{"compound": "zirconium titanium nickel arsenide ZrTi2Ni3As", "space_group": "Pmmn, orthorhombic", "method": "r2SCAN", "remark": "the magnetic order is undecided", "highest magnetic moment on any atom [μ_B]": 0.48, "magnetic polarization J [T]": 0.11, "magnitude of the spin polarisation P at the Fermi energy [%]": 8, "energy of the lowest non-ferromagnetic order relative to the ferromagnetic state [meV per magnetic atom]": 1}
{"compound": "GdIn3O6", "space_group": "Ia-3", "method": "r2SCAN", "remark": "the magnetic order is undecided", "highest magnetic moment on any atom [μ_B]": 6.85, "magnetic polarization J [T]": 0.59, "energy of the lowest non-ferromagnetic order relative to the ferromagnetic state [meV per magnetic atom]": 0.0}
{"compound": "intermetallic Co12Rh3Pt", "space_group": "Im-3m, cubic", "method": "r2SCAN", "highest magnetic moment on any atom [μ_B]": 2.12, "magnetic polarization J [T]": 1.64, "magnitude of the spin polarisation P at the Fermi energy [%]": 59, "energy of the lowest non-ferromagnetic order relative to the ferromagnetic state [meV per magnetic atom]": 186}
{"compound": "copper cobalt oxide Cu2CoO2", "space_group": "Cccm, orthorhombic", "method": "r2SCAN+U", "highest magnetic moment on any atom [μ_B]": 2.51, "magnetic polarization J [T]": 0.00, "energy of the lowest non-ferromagnetic order relative to the ferromagnetic state [meV per magnetic atom]": -1}
{"compound": "Co8Mn4Si3B", "space_group": "Pm-3m, cubic", "method": "r2SCAN", "highest magnetic moment on any atom [μ_B]": 3.11, "magnetic polarization J [T]": 1.32, "magnitude of the spin polarisation P at the Fermi energy [%]": 99, "energy of the lowest non-ferromagnetic order relative to the ferromagnetic state [meV per magnetic atom]": 90}
{"compound": "nickel palladium fluoride NiPdF4", "space_group": "Pmn21, orthorhombic", "method": "r2SCAN+U", "highest magnetic moment on any atom [μ_B]": 1.75, "magnetic polarization J [T]": 0.00, "energy of the lowest non-ferromagnetic order relative to the ferromagnetic state [meV per magnetic atom]": -74}
{"compound": "scandium iron carbide ScFeC2", "space_group": "P63/mmc, hexagonal", "method": "PBEsol", "highest magnetic moment on any atom [μ_B]": 1.35, "magnetic polarization J [T]": 0.43, "magnitude of the spin polarisation P at the Fermi energy [%]": 5, "energy of the lowest non-ferromagnetic order relative to the ferromagnetic state [meV per magnetic atom]": 7}
{"compound": "zinc indium oxide Zn2InO4", "space_group": "P-1, triclinic", "method": "r2SCAN+rVV10", "highest magnetic moment on any atom [μ_B]": 0.56, "magnetic polarization J [T]": 0.00, "energy of the lowest non-ferromagnetic order relative to the ferromagnetic state [meV per magnetic atom]": -5}
{"compound": "intermetallic CoNi8", "space_group": "I4/mmm, tetragonal", "method": "r2SCAN", "highest magnetic moment on any atom [μ_B]": 2.08, "magnetic polarization J [T]": 0.97, "magnitude of the spin polarisation P at the Fermi energy [%]": 68, "energy of the lowest non-ferromagnetic order relative to the ferromagnetic state [meV per magnetic atom]": 69}
{"compound": "Zn3MnVN4", "space_group": "P-4", "method": "r2SCAN", "remark": "the magnetic order is undecided", "highest magnetic moment on any atom [μ_B]": 3.51, "magnetic polarization J [T]": 0.00, "magnitude of the spin polarisation P at the Fermi energy [%]": 0.00, "energy of the lowest non-ferromagnetic order relative to the ferromagnetic state [meV per magnetic atom]": -2}
{"compound": "LiFe4N4", "space_group": "I4/m", "method": "r2SCAN", "highest magnetic moment on any atom [μ_B]": 3.03, "magnetic polarization J [T]": 0.00, "magnitude of the spin polarisation P at the Fermi energy [%]": 0.00, "energy of the lowest non-ferromagnetic order relative to the ferromagnetic state [meV per magnetic atom]": -418}
{"compound": "barium strontium iron nitride Ba2SrFeN3", "space_group": "P21/m, monoclinic", "method": "r2SCAN", "highest magnetic moment on any atom [μ_B]": 1.70, "magnetic polarization J [T]": 0.00, "energy of the lowest non-ferromagnetic order relative to the ferromagnetic state [meV per magnetic atom]": -48}
{"compound": "scandium boride Sc4B", "space_group": "P-3m1, trigonal", "method": "r2SCAN", "highest magnetic moment on any atom [μ_B]": 0.54, "magnetic polarization J [T]": 0.17, "magnitude of the spin polarisation P at the Fermi energy [%]": 2, "energy of the lowest non-ferromagnetic order relative to the ferromagnetic state [meV per magnetic atom]": 13}
{"compound": "NbMo6S8", "space_group": "R-3", "method": "r2SCAN", "highest magnetic moment on any atom [μ_B]": 1.19, "magnetic polarization J [T]": 0.05, "magnitude of the spin polarisation P at the Fermi energy [%]": 31, "energy of the lowest non-ferromagnetic order relative to the ferromagnetic state [meV per magnetic atom]": 25}
{"compound": "copper ruthenium oxide Cu2RuO5", "space_group": "Immm, orthorhombic", "method": "r2SCAN", "highest magnetic moment on any atom [μ_B]": 0.55, "magnetic polarization J [T]": 0.00, "magnitude of the spin polarisation P at the Fermi energy [%]": 0.00, "energy of the lowest non-ferromagnetic order relative to the ferromagnetic state [meV per magnetic atom]": -12}
{"compound": "Rb2CrCl5·H2O", "space_group": "Pnma, orthorhombic", "method": "r2SCAN+U", "highest magnetic moment on any atom [μ_B]": 2.53, "magnetic polarization J [T]": 0.00, "energy of the lowest non-ferromagnetic order relative to the ferromagnetic state [meV per magnetic atom]": -1}
{"compound": "copper indium technetium oxide CuInTc2O6", "space_group": "R3, rhombohedral", "method": "r2SCAN+U", "highest magnetic moment on any atom [μ_B]": 1.58, "magnetic polarization J [T]": 0.00, "energy of the lowest non-ferromagnetic order relative to the ferromagnetic state [meV per magnetic atom]": -156}
{"compound": "calcium carbide Ca4C3", "space_group": "P6/mmm, hexagonal", "method": "r2SCAN", "highest magnetic moment on any atom [μ_B]": 0.08, "magnetic polarization J [T]": 0.07, "magnitude of the spin polarisation P at the Fermi energy [%]": 17}
{"compound": "copper zirconium oxide Cu3ZrO5", "space_group": "P-1, triclinic", "method": "r2SCAN", "highest magnetic moment on any atom [μ_B]": 0.63, "magnetic polarization J [T]": 0.00, "energy of the lowest non-ferromagnetic order relative to the ferromagnetic state [meV per magnetic atom]": -55}
{"compound": "barium nitride BaN2", "space_group": "C2/c, monoclinic", "method": "r2SCAN", "highest magnetic moment on any atom [μ_B]": 0.22, "magnetic polarization J [T]": 0.00, "magnitude of the spin polarisation P at the Fermi energy [%]": 0.00, "energy of the lowest non-ferromagnetic order relative to the ferromagnetic state [meV per magnetic atom]": -26.7}
{"compound": "yttrium bismuth cobalt oxide YBiCoO6", "space_group": "Pbcn, orthorhombic", "method": "r2SCAN+U+rVV10", "highest magnetic moment on any atom [μ_B]": 0.92, "magnetic polarization J [T]": 0.00, "energy of the lowest non-ferromagnetic order relative to the ferromagnetic state [meV per magnetic atom]": -2}
{"compound": "manganese iron fluoride MnFeF5", "space_group": "Immm, orthorhombic", "method": "r2SCAN+U", "highest magnetic moment on any atom [μ_B]": 4.12, "magnetic polarization J [T]": 0.00, "energy of the lowest non-ferromagnetic order relative to the ferromagnetic state [meV per magnetic atom]": -90.9}
{"compound": "vanadium nickel copper silicide V2NiCuSi2", "space_group": "Pmc21, orthorhombic", "method": "r2SCAN", "highest magnetic moment on any atom [μ_B]": 1.21, "magnetic polarization J [T]": 0.00, "magnitude of the spin polarisation P at the Fermi energy [%]": 0.00}
{"compound": "Mo2SiO6", "space_group": "P21", "method": "r2SCAN", "highest magnetic moment on any atom [μ_B]": 0.23, "magnetic polarization J [T]": 0.00, "magnitude of the spin polarisation P at the Fermi energy [%]": 3}